DFT results

Within HSE06, Ge1 Mo1 P3 Ta3 in Amm2, No. 38 is found to have a calculated band gap Eg of 0.0 eV.
Au1 K2 Li1 S2 in C2/m, No. 12 was studied in r²SCAN+D3(BJ), where its calculated band gap Eg equals 2.4 eV.